First-principles data

Crystal, System, Functional, Remark, Result
H-occupied O vacancy in amorphous In-Y oxide with In:Y = 5:1, mean over sites, HSE06, a learned potential made the glass; not checked against measurements; in r2SCAN it would probably ionise first at some sites, "easiest single-hop barrier for conversion of metal-bound hydrogen to hydroxyl, charge state +1 1.16 eV; smallest activation energy for an elementary H jump between metal cations, charge state +1 1.33 eV"
an interstitial H2 molecule in amorphous In-Ga-Zn oxide (In:Ga:Zn = 2:2:1), mean over sites beside voids, HSE06, a learned potential made the glass; not checked against measurements, "lowest E_m (single H₂ hop, q = 0) 0.62 eV"
interstitial H in amorphous In-Ga-Sn oxide (In:Ga:Sn = 1:1:1), mean over sites, HSE06, a learned potential made the glass; not checked against measurements; in r2SCAN it would probably ionise first at some sites; a larger cell would probably lower r2SCAN's barrier at some sites, "easiest single-hop barrier for conversion of metal-bound hydrogen to hydroxyl, charge state -1 1.02 eV"
interstitial N₂ molecule in 1:3:2 amorphous In-Ga-Zn oxide (ratio In:Ga:Zn), mean over sites beside voids, HSE06, a learned potential made the glass; not checked against measurements; a lower hop is often missed; one hop doesn't show how mobile it is, "lowest E_m (single N₂ hop, q = 0) 1.76 eV"
O_i in a-In-Zn-O (In:Zn = 1:2), mean over sites, DD-PBE0, a learned potential made the glass; not checked against measurements; it may sooner change its charge at some sites; a lower hop is often missed, "lowest single-hop barrier (charge -2, the spare oxide ion moves on) 0.81 eV"
chlorine incorporated in place of oxygen in an amorphous Ga-Zn-O network (Ga-to-Zn ratio of 2 to 1), mean over sites, HISS, a learned potential made the glass; not checked against measurements; a lower hop is often missed; one hop doesn't show how mobile it is, lowest energy barrier for one Cl jump between sites at charge state +1 1.97 eV
F interstitial in amorphous In-Ga-Zn-O (In:Ga:Zn = 1:4:1), mean over sites, DD-PBE0, a learned potential made the glass; not checked against measurements; a lower hop is often missed; one hop doesn't show how mobile it is, lowest energy barrier for one F jump between sites at charge state -1 1.13 eV
"Cl at an interstitial site in low-density amorphous InGaZnO₄, ρ = 4.75 g cm⁻³", mean over sites, r²SCAN, a learned potential made the glass; not checked against measurements; a lower hop is often missed; one hop doesn't show how mobile it is, lowest energy barrier for one Cl jump between sites at charge state -1 0.77 eV
an interstitial H2 molecule in amorphous In-Ga-Zn oxide (In:Ga:Zn = 3:2:1), mean over sites beside voids, HSE06, a learned potential made the glass; not checked against measurements, "lowest E_m (single H₂ hop, q = 0) 0.91 eV"
interstitial O in amorphous Ga2O3, mean over sites, r²SCAN, a learned potential made the glass; not checked against measurements; a lower hop is often missed, "lowest single-hop barrier (charge -2, the spare oxide ion moves on) 0.93 eV"
H_i in a-Sn-Zn-O (Sn:Zn = 1:2), mean over 9 sites with 2 Zn around the site, HSE06, a learned potential made the glass; not checked against measurements; in r2SCAN it would probably ionise first at some sites, "smallest activation energy for an elementary H jump between metal cations, charge state -1 0.93 eV"
an interstitial N2 molecule in amorphous In-Ga-Zn oxide (In:Ga:Zn = 4:2:3), mean over sites beside voids, r²SCAN, a learned potential made the glass; not checked against measurements; a lower hop is often missed; one hop doesn't show how mobile it is, "lowest E_m (single N₂ hop, q = 0) 1.91 eV"
an interstitial N2 molecule in amorphous Ga-Zn oxide (Ga:Zn = 1:5), mean over sites beside voids, HISS, a learned potential made the glass; not checked against measurements; a lower hop is often missed; one hop doesn't show how mobile it is, "lowest E_m (single N₂ hop, q = 0) 1.62 eV"